{"compound": "Ba2InSbSe5", "space_group": "Cmc21", "method": "HSE06, corrected for spin-orbit coupling", "calculated least direct gap [eV]": 2.01}
{"compound": "Rb2CO3", "space_group": "P21/c", "method": "LAK", "calculated least direct gap [eV]": 4.04}